triclinic Li4O4Sn (P-1, triclinic); MACE-MPA-0 (machine-learned potential); ΔEf -1.94 eV/atom
rhombohedral CGe4Si3Zr2 (R3m, rhombohedral); PET-MAD-S 1.6 (machine-learned potential); ΔEf 0.24 eV/atom